First-principles data

At the RPBE//rev-vdW-DF2 level, a (110)-oriented surface of AlCu in #12 (outer planes as cut: Cu/Al/Al/Al at depths of 0.0/0.5/0.9/1.4 Å, axes: 12.1 × 4.1 × 6.9 Å) (remark: not checked against measurements) shows an E_vac − EF of 4.21 eV.
At the HISS level, an O vacancy with added H near the interface of amorphous Al2O3 on amorphous InGaZnO4 (2.4 Å into the amorphous InGaZnO4 from interface 1) (remark: one site in one model; not checked against measurements) shows an E_bind of H (isolated-atom reference, positive = stable against loss of the atom), same charge +1 with and without the atom of 3.72 eV and an Eb(H) at EF = EC of a-InGaZnO4 (vs. free H atom, Eb > 0 means bound) of 3.09 eV.
According to optB88-vdW//rev-vdW-DF2, the reaction Mo(CH2CHCH2)Cp(CO)2* → Mo(CH2CHCH)Cp(CO)2* + H* on Mo(110) precovered with 11.4 H per nm² (slab area 1.75 × 10⁻¹⁴ cm² per cell) (remark: the same calculation in rev-vdW-DF2 missed its lab check on clean surfaces' barriers; an adsorbed state may be short-lived) has an intrinsic activation energy of the surface step, from the adsorbed reactant of 0.43 eV.
At the HSE level, an Al_i center in silicon carbodiimide nitride in #41 shows a nearest-neighbour Al–N distance, charge state +3 of 1.93 Å, a nearest-neighbour Al–N distance, charge state +1 of 1.82 Å, a nearest-neighbour Al–N distance, charge state 0 of 1.92 Å, a nearest-neighbour Al–N distance, charge state -1 of 1.89 Å, a nearest-neighbour Al–N distance, charge state -3 of 1.95 Å and a nearest-neighbour Al–N distance, charge state -4 of 1.92 Å.
At the RPBE//r²SCAN+rVV10 level, the reaction H(g) + SiH2Cl* → SiH2* + HCl(g) (abstraction by a radical) at a surface C atom on otherwise H-terminated 4H-SiC(000-1) (H adsorbed on a neighboring C atom, simulation cell of 0.98 nm²) (remark: r2SCAN+rVV10 missed its lab check on barriers) shows an E_act (adsorbed reactants → TS) of 0.33 eV, an energy of the activated complex with the isolated reactants taken as zero of 0.40 eV, a reverse activation energy relative to the adsorbed products of 0.52 eV and an overall barrier for reaction and desorption, taken as the largest uphill energy difference from any earlier to any later state of 0.40 eV.
According to r²SCAN + T-matrix and Boltzmann transport, B on Al's site in zinc-blende AlP in F-43m (neutral) (remark: this method missed its lab check) has a phonon thermal conductivity at 300 K and a defect density of 1 × 10¹⁷ cm⁻³ of 106 W/(m K), a lattice thermal conductivity κL (300 K, 1e18 defects/cm³) of 105 W/(m K), a κL at 300 K with 1 × 10¹⁹ defects/cm³ of 98.4 W/(m K), a 300 K lattice thermal conductivity at a defect density of 1E20 cm-3 of 70.2 W/(m K) and a κph (T = 300 K, n_def = 1 × 10²¹ cm⁻³) of 33.7 W/(m K).
At the rev-vdW-DF2 level, CH3CH(CH2)NC(CH2)N on Ni/Si-terminated NiSi(111) shows a d(C_ads–Si_surf), shortest of 1.94 Å, a d(N_ads–Si_surf), shortest of 1.74 Å, a d(N_ads–Ni_surf), shortest of 1.94 Å, a longest carbon-carbon bond length in the adsorbate of 1.55 Å and a max. C-N bond length (adsorbate) of 1.47 Å.
At the r²SCAN level, ruthenium aluminide in #221 (under uniaxial tension along [100], all other stress components relaxed) shows a small-strain Young's modulus of 243 GPa.
At the ωB97M-V/SMD//B3LYP-D4 level, the H2O + SiH2(OH)(SiH2OH) reaction yielding SiH2(OH)2 + SiH3(OH) in water (non-ionized species at 1 mol·L⁻¹ in pure water, solvent not modeled explicitly) (remark: checked against only a few measurements) shows a reaction free energy at 25 °C of -128.6 kJ/mol and an electronic reaction energy ΔE of -113.8 kJ/mol.
According to transition-state theory on r²SCAN+rVV10, the reaction Si-C + H2O → Si-OH + H-C of one molecule with one Si-C bond in amorphous SiOCN with 11 at.% H (Si40O40N18C10H14 model) (at one 1.98 Å bond picked for a low transition state and for a low product, with the attacked Si bonded to 2 O, 1 N and 1 C, and the leaving C to 2 H and 2 Si at angles of 97°, 109° and 140° to the bond) (remark: not checked against measurements; the glass is a bond-switching model; no tunnelling or back reaction) has a log10(A/s⁻¹) at 25 °C (ZPE term included in A) of 13.7, a log10 of the reaction rate constant k in s⁻¹ at 400 °C, starting from the molecular precursor state beside the bond of 5.0, a log10 of the number of reactions per bond per second at 400 °C when equilibrated with the gas at 1 bar of 1.8, a log10(A/s⁻¹) at 400 °C (ZPE term included in A) of 13.0, a log10 of the reaction rate constant k in s⁻¹ at 900 °C, starting from the molecular precursor state beside the bond of 8.2 and a log10 of the number of reactions per bond per second at 900 °C when equilibrated with the gas at 1 bar of 3.3.
According to HSE, a Mg_Si center in beta-silicon nitride (most stable geometry for each charge state) (remark: the supercell may bias an open shell's anisotropy; not checked against measurements) has a thermodynamic transition level ε(0/-1) relative to the valence band maximum at a hydrostatic volumetric strain of -1.5% of 0.532 eV, a thermodynamic transition level ε(0/-1) relative to the valence band maximum at a hydrostatic volumetric strain of +1.5% of 0.550 eV, an ε(0/-1) − E_VBM at -2% biaxial (001) strain of 0.516 eV, an ε(0/-1) − E_VBM at +2% biaxial (001) strain of 0.558 eV, a CTL (0/-1) from the valence band edge at -1% strain, [100] uniaxial loading, most favourable orientation of 0.554 eV and a CTL (0/-1) from the valence band edge at +1% strain, [100] uniaxial loading, most favourable orientation of 0.584 eV.
According to optB88-vdW on rev-vdW-DF2 geometries, an ordered monolayer of the alcohol C8H18O (R-OH → RO* + H*, R = octyl, H* on a surface anion) on unfunctionalized Cu2O(111) (3.23 molecules/nm², 1 per cell) (remark: this kind of calculation missed its lab check; such changes were mostly too negative; a non-stoichiometric surface may be more stable; protons moved, so the layer isn't quite the equation's product; includes a rearrangement of the surface) has a change in work function after coating, taken as the vacuum-level step with band bending neglected of -1.91 eV.
According to ωB97X-D3(BJ), gaseous VCl2⁺ (triplet, cation of: vanadium dichloride) has a zero-point vibrational energy (ZPVE) of 0.069 eV.
At the r²SCAN level, hafnium oxide in #14 (baddeleyite-type, a < b < c setting, β = 100°, relaxed (pure) shear on the (011)[100] slip system) (remark: past the peak, where the crystal may have given way) shows a strain along the plane normal under 12.2% shear of 1.4 %.
At the HSE06 on r²SCAN geometries level, an In atom (bonded to 5 O; to 6 O without the defect; 2.45 Å from the defect) at an O vacancy (charge +2; the missing O was bonded to 3 In and 1 Zn; nearest metals In at 2.4 Å, In at 2.5 Å, Zn at 2.7 Å, In at 2.9 Å and Zn at 3.1 Å) in amorphous oxide with a metal composition of In:Ga:Zn = 5:1:6 (remark: such values missed their lab check, which had only other elements; a learned potential made the glass) shows a ¹¹⁵In quadrupole coupling C_Q (eQV_zz/h) of 288 MHz.
At the r²SCAN-D4//PBE0-D3(BJ) level, the gas-phase reaction Be(NMe2)2 → BeH(NMe2) + MeN=CH2 (remark: not checked against measurements) shows an enthalpy change of the reaction at 298 K of 189.6 kJ/mol.
According to HSE, the Zr_Al–V_N complex in w-aluminum nitride (most stable geometry for each charge state) (remark: not checked against measurements) has a ΔE^f (q = 0, hydrostatic, ΔV/V0 = -1.5%) of 121 meV, a ΔE^f (q = 0, hydrostatic, ΔV/V0 = +1.5%) of -125 meV, a change in defect formation energy at -2% biaxial strain in the (001) plane for charge state 0 of 307 meV, a change in defect formation energy at +2% biaxial strain in the (001) plane for charge state 0 of -357 meV, a strain-induced shift in formation energy for the lowest-energy defect orientation, uniaxial stress along [100], -1% strain, q = 0 of 39 meV and a strain-induced shift in formation energy for the lowest-energy defect orientation, uniaxial stress along [100], +1% strain, q = 0 of -101 meV.
At the HSE06-D3(BJ)//r²SCAN+rVV10 level, the reaction SiCl3* + H* → SiCl2* + HCl(g) (elimination from an adsorbed fragment; the group's Cl leaves with the other site's H) at neighbouring atoms of two dimers in one row (Si-SiCl3 and Si-H) on H/Si(001)-(2×1), H-covered everywhere but the reaction site (slab model with a 2.36 nm² lateral cell) (remark: not checked against measurements) shows a reaction energy to the separated products at the best site found of 2.10 eV.
According to r²SCAN+rVV10, the reaction Al(hfac)3* + 3 H* (on O) → Al vacancy holding 3 H + Al(hfac)3(g) at a top Al atom (originally bonded to 3 O) on bare amorphous Al2O3 (1.11 nm² cell) (remark: not checked against measurements; a state may be metastable; crowded by its periodic images; one patch of a glass that a learned potential made) has a desorption energy (E_des) of the etch product of 2.28 eV.
According to HSE, SnPdY in #62 (at the r2SCAN equilibrium geometry, lattice constants ordered b < a < c) has a specific Sharvin conductance, (111) plane of 0.420 ×10¹⁵ S/m².
According to PBE0-D3(BJ)/SMD//B3LYP-D4, F⁻ attack on SiH3-Cl in water with cleavage of the Si–Cl bond (1 M etchant, 3 more waters treated explicitly, associative channel) (remark: this method missed its lab check; the change with temperature is unreliable; rough, as its top isn't a saddle) has a log₁₀(k_TST/s⁻¹) per bond (80 °C, [etchant] = 1 M) of 7.2.
According to r²SCAN+rVV10, wurtzite GaN with 33.3% In on the cation sublattice ((0001) film, εxx = εyy = -2%, single SQS cell (Ga32In16N48), lowest unconstrained switching pathway found, 48 f.u. switched) has an average volume per cation in the transition-state structure of 25.26 Å^3, a ratio of lattice constants c/a at the transition state of 1.732 and a computed energy band gap (at the transition state) of 1.34 eV.
At the HISS level, O vacancy in the vicinity of the a-SiO2/a-Al2O3 interface (5.2 Å into a-Al2O3 from interface 1, 4 Al neighbors, EF = E_VBM(a-Al2O3), O2 molecule reference) (remark: one site in one model; includes a wider rearrangement of the stack; not converged with the cell's size; not checked against measurements) shows a formation energy, charge state +1 of 2.82 eV.
According to r²SCAN, an O atom (bonded to 2 In and 1 Ga; 3.90 Å from the defect) at an O vacancy (charge +2; the missing O was bonded to 2 In and 1 Zn; nearest metals In at 2.2 Å, Zn at 2.3 Å, In at 2.4 Å, Ga at 3.2 Å and In at 3.5 Å) in low-density amorphous InGaZnO4 (4.75 g/cm³) (remark: such values missed their lab check; a learned potential made the glass; includes a lasting rearrangement of the glass) has an electric quadrupole coupling constant C_Q of the O-17 nucleus of 5.12 MHz and an asymmetry parameter of the nuclear quadrupole interaction of 0.70.